[r2SCAN] yttria (P2_1/m, No. 11): E_f = -3.79 eV/atom [measured: Y2O3 (C-type, Ia-3): formation enthalpy = -1878.2 kJ/mol (298 K)]
[r2SCAN+U] natrochalcite Cu2NaH3S2O10: E_f = -1.42 eV/atom
[r2SCAN] PbAgCsF6 (P312, No. 149): E_f = -2.16 eV/atom
[r2SCAN+rVV10] InPb5Br11 (C2/m, No. 12): E_f = -0.94 eV/atom
[r2SCAN] ordered Sc2Ge0.5Si0.5N (P-6m2, No. 187): E_f = -1.39 eV/atom
[r2SCAN+U] IrNiBaO6 (P312, No. 149): E_f = -1.39 eV/atom
[r2SCAN+rVV10] C16H15F3N2S (P-1, No. 2): E_f = -0.24 eV/atom
[r2SCAN+rVV10] tin ditelluride (I4/mmm, No. 139): E_f = -0.12 eV/atom
[r2SCAN+U] Fe10O9F11 (P1): E_f = -2.14 eV/atom
[r2SCAN+U+rVV10] Sn2TiKCl8 (P2/m, No. 10): E_f = -1.52 eV/atom
[r2SCAN] Pd6Y2Si (Fm-3m, No. 225): E_f = -0.89 eV/atom
[r2SCAN] RhRuCaB2 (I-4m2, No. 119): E_f = -0.54 eV/atom
[r2SCAN] CoZnSr2O2Se2 (P3m1, No. 156): E_f = -1.88 eV/atom
[r2SCAN] AmAg6F12 (P-1, No. 2): E_f = -1.82 eV/atom
[r2SCAN] Ga3Rh2La3 (P-62m, No. 189): E_f = -0.70 eV/atom
[r2SCAN] GaTa3C (Cmcm, No. 63): E_f = -0.56 eV/atom
[r2SCAN] Pt4PdCa2Ge3 (P-4m2, No. 115): E_f = -0.79 eV/atom
[r2SCAN] AlPd6Hf (P4/mmm, No. 123): E_f = -0.77 eV/atom
[r2SCAN+rVV10] C16H14O2S (P-1, No. 2): E_f = -0.12 eV/atom
[r2SCAN] barium orthoborate (C2/m, No. 12): E_f = -3.00 eV/atom
[r2SCAN+rVV10] (C4H8O2S2)(C4H6O4) (P-1, No. 2): E_f = -0.49 eV/atom
[r2SCAN] Y2Cu3Ga2 (C2/m): E_f = -0.44 eV/atom
[r2SCAN+rVV10] Fr2NaTlCl6 (Fm-3m): E_f = -1.81 eV/atom
[r2SCAN] Pd7SrBa12 (R-3, No. 148): E_f = -0.44 eV/atom
[r2SCAN] Ni9ZrY2 (R-3m, No. 166): E_f = -0.33 eV/atom
[r2SCAN] VLaB4 (P6/mmm, No. 191): E_f = -0.55 eV/atom
[r2SCAN] La2Pt3Ge (Fmmm): E_f = -1.15 eV/atom
[r2SCAN] NiCe2LiS5 (Cmc2_1, No. 36): E_f = -1.68 eV/atom
[r2SCAN+rVV10] TiHSeCl (R3m, No. 160): E_f = -1.23 eV/atom
[r2SCAN] Au2Mg10Ba (Fmmm, No. 69): E_f = -0.22 eV/atom
[r2SCAN] Cr3V4 (R-3m, No. 166): E_f = 0.06 eV/atom
[r2SCAN+U] BaW16O56P4 (C2/m, No. 12): E_f = -2.30 eV/atom